Rb2Li2US4 in C2/m by r2SCAN+rVV10 → theoretical smallest valence-to-conduction band separation at the same k-point 0.99 eV, theoretical E_gap with SO coupling 0.81 eV
orthorhombic C6H4Cl2CoN2 in #62 by r2SCAN+rVV10 → shortest C–H bond length 1.08 Å, shortest C–N bond length 1.16 Å, NN C–C separation 1.38 Å, shortest Co–N bond length 2.08 Å, shortest Co–Cl bond length 2.39 Å
iridarsenite (IrAs2) in #14 by r2SCAN shifted to the HSE06 gap → RI (long-wavelength limit) 4.07, ε_inf 16.5, n at 589 nm 5.01, long-wavelength refractive-index anisotropy 0.184, Δn(589 nm) 0.462, E_onset (direct absorption, α = 1/μm) 1.66 eV
tetragonal Mg7CuO8 in #123 by r²SCAN → plasma energy ħω_p 1.72 eV, r.m.s. Fermi speed 4.04 ×10⁵ m/s, electrical resistivity times electron MFP 68.7 ×10⁻¹⁶ Ω m², lowest free-carrier plasma energy 0.19 eV, highest plasma frequency ωp in any direction 2.11 eV, electrical resistivity times electron mean free path (ρ·λ) for transport along the best axis 46.0 ×10⁻¹⁶ Ω m²
hexagonal Am2Ge in #189 by r²SCAN → magnetization 2.00 T, electron spin polarisation at εF 98 %
rhombohedral Ir3Zr2Si in #166 by r²SCAN → colour parameter L* 78, a* value -1, color parameter b* 5, C* 5
monoclinic MoCrLi4O6 in #5 by r2SCAN+U → me* (DOS) 9.4 m_0, effective density of states in the conduction band at 300 K 7.2e+20 cm^-3, energy of the next same-spin conduction band above the lowest conduction band 0.07 eV, effective mass (holes) 18 m_0, valence-band density-of-states effective mass 21 m_0, VB effective density of states at 300 K 2.5e+21 cm^-3
triclinic FeH2C8O8F12 in #2 by r2SCAN+U+rVV10 → electron mass 7° off the a-axis 20 m_0